Calculated properties

## low-density amorphous InGaZnO4 (4.75 g/cm³), O atom (bonded to 3 In at 2.06 to 2.12 Å), defect-free, quenched sample 3
r²SCAN with semicore states results
remark: such values missed their lab check; a learned potential made the glass
NQCC C_Q for ¹⁷O: 4.15 MHz

## amorphous In-Ga-Zn-O (In:Ga:Zn = 1:1:2), O atom (bonded to 1 In and 2 Zn at 1.82 to 2.05 Å), defect-free, quenched sample 4
LAK on r²SCAN geometries results
remark: such values missed their lab check; a learned potential made the glass
NQCC C_Q for ¹⁷O: 4.79 MHz

## a-InZnO (In:Zn = 1:2), O atom (bonded to 2 In and 2 Zn; 3.54 Å from the defect) at an O vacancy holding one H (charge -1; as H on metal; the missing O was bonded to 1 In and 3 Zn; nearest metals In at 1.9 Å, Zn at 1.9 Å, Zn at 2.3 Å, Zn at 2.4 Å and Zn at 3.6 Å)
HSE06 on r²SCAN geometries results
remark: such values missed their lab check; a learned potential made the glass; it may ionize in a larger cell; metals trap two of the electrons, and in HSE06 such forms are almost never as stable as charge +1
NQCC C_Q for ¹⁷O: -1.75 MHz

## a-InGaO (In:Ga = 2:1), O atom (bonded to 2 In and 2 Ga at 1.86 to 2.45 Å), defect-free, quenched sample 2
r²SCAN with semicore states results
remark: such values missed their lab check; a learned potential made the glass
NQCC C_Q for ¹⁷O: 4.55 MHz

## amorphous In-Ga-Zn oxide (In:Ga:Zn = 1:3:6), O atom (bonded to 2 Ga and 2 Zn; 3.26 Å from the defect) at interstitial H (charge -1; as a hydroxyl; nearest metals Ga at 2.3 Å, Zn at 2.4 Å, Zn at 2.7 Å, Zn at 2.8 Å and In at 3.0 Å)
LAK on r²SCAN geometries results
remark: such values missed their lab check; a learned potential made the glass; metals trap two of the electrons, and in HSE06 such forms are almost never as stable as charge +1
NQCC C_Q for ¹⁷O: -2.44 MHz

## a-InZnO (In:Zn = 1:1), O atom (bonded to 2 In and 1 Zn; 3.01 Å from the defect) at an O vacancy (charge 0; the missing O was bonded to 2 In and 1 Zn; nearest metals In at 1.7 Å, Zn at 2.0 Å, In at 2.2 Å, In at 3.1 Å and Zn at 3.8 Å)
LAK on r²SCAN geometries results
remark: such values missed their lab check; a learned potential made the glass; the sign means little, as η is near 1
NQCC C_Q for ¹⁷O: -4.27 MHz

## amorphous In-Ga-Zn oxide (In:Ga:Zn = 3:2:1), O atom (bonded to 2 In and 1 Ga at 1.81 to 2.15 Å), defect-free, quenched sample 2
HSE06 on r²SCAN geometries results
remark: such values missed their lab check; a learned potential made the glass
NQCC C_Q for ¹⁷O: 4.39 MHz

## a-GaZnO (Ga:Zn = 2:1), O atom (bonded to 2 Ga and 1 Zn at 1.82 to 1.99 Å), defect-free, quenched sample 2
HSE06 on r²SCAN geometries results
remark: such values missed their lab check; a learned potential made the glass
NQCC C_Q for ¹⁷O: 6.39 MHz

## a-InZnO (In:Zn = 5:1), O atom (bonded to 3 In; 3.11 Å from the defect) at an O vacancy holding one H (charge +1; as H on metal; the missing O was bonded to 3 In; nearest metals In at 2.1 Å, In at 2.3 Å, In at 2.5 Å, In at 3.1 Å and In at 3.2 Å)
HSE06 on r²SCAN geometries results
remark: such values missed their lab check; a learned potential made the glass
NQCC C_Q for ¹⁷O: 8.34 MHz

## amorphous In-Ga-Zn oxide (In:Ga:Zn = 2:1:1), O atom (bonded to 2 In, 1 Ga and 1 Zn; 3.86 Å from the defect) at interstitial H (charge -1; as a hydroxyl; nearest metals In at 2.6 Å, In at 2.7 Å, Zn at 2.8 Å, Ga at 2.8 Å and Zn at 3.2 Å)
HSE06 on r²SCAN geometries results
remark: such values missed their lab check; a learned potential made the glass; it may ionize in a larger cell; metals trap two of the electrons, and in HSE06 such forms are almost never as stable as charge +1; the sign means little, as η is near 1
NQCC C_Q for ¹⁷O: -2.46 MHz

## amorphous In-Ga-Zn-O (In:Ga:Zn = 1:1:4), O atom (bonded to 3 In and 1 Zn at 2.05 to 2.16 Å), defect-free, quenched sample 4
r²SCAN results
remark: such values missed their lab check; a learned potential made the glass
NQCC C_Q for ¹⁷O: 2.37 MHz
quadrupolar asymmetry: 0.69

## amorphous In-Ga-Zn-O (In:Ga:Zn = 2:1:2), O atom (bonded to 2 In and 1 Zn; 3.92 Å from the defect) at interstitial H (charge -1; as H on metal; nearest metals Zn at 1.6 Å, In at 2.0 Å, Zn at 2.8 Å, Zn at 3.5 Å and Zn at 3.6 Å)
r²SCAN results
remark: such values missed their lab check; a learned potential made the glass; usually not the lowest form at this charge
NQCC C_Q for ¹⁷O: 5.38 MHz
quadrupolar asymmetry: 0.36

## amorphous In-Ga-Zn-O (In:Ga:Zn = 5:1:6), O atom (bonded to 2 In and 2 Zn; 2.79 Å from the defect) at interstitial H (charge -1; as H on metal; nearest metals Zn at 1.9 Å, In at 2.0 Å, In at 2.2 Å, Zn at 3.2 Å and Ga at 3.3 Å)
LAK on r²SCAN geometries results
remark: such values missed their lab check; a learned potential made the glass; usually not the lowest form at this charge
NQCC C_Q for ¹⁷O: 2.17 MHz

## amorphous In-Ga-Zn oxide (In:Ga:Zn = 10:1:1), O atom (bonded to 4 In; 2.79 Å from the defect) at interstitial H (charge -1; as H on metal; nearest metals In at 1.8 Å, In at 2.1 Å, In at 2.9 Å, In at 2.9 Å and In at 3.2 Å)
HSE06 on r²SCAN geometries results
remark: such values missed their lab check; a learned potential made the glass; usually not the lowest form at this charge
NQCC C_Q for ¹⁷O: -2.18 MHz

## a-GaZnO (Ga:Zn = 1:2), O atom (bonded to 2 Ga and 2 Zn; 3.09 Å from the defect) at an O vacancy holding one H (charge +1; as H on metal; the missing O was bonded to 2 Ga and 1 Zn; nearest metals Ga at 1.8 Å, Zn at 1.9 Å, Zn at 2.5 Å, Ga at 3.2 Å and Zn at 3.6 Å)
r²SCAN results
remark: such values missed their lab check; a learned potential made the glass; includes a lasting rearrangement of the glass
NQCC C_Q for ¹⁷O: 1.54 MHz
quadrupolar asymmetry: 0.80

## amorphous In-Ga oxide (In:Ga = 1:2), O atom (bonded to 2 In and 2 Ga; 2.49 Å from the defect) at interstitial H (charge -1; as a hydroxyl; nearest metals Ga at 2.3 Å, Ga at 2.5 Å, In at 2.7 Å, Ga at 2.9 Å and In at 3.1 Å)
HSE06 on r²SCAN geometries results
remark: such values missed their lab check; a learned potential made the glass; metals trap two of the electrons, and in HSE06 such forms are almost never as stable as charge +1
NQCC C_Q for ¹⁷O: 3.51 MHz